{"compound": "Ti₂GaN MAX phase", "system": "Ta_Ti, substitution level 1/16", "method": "r2SCAN+D3(BJ)", "electronic density of states near the Fermi level (within about 0.4 eV) [states/eV per atom]": 0.400}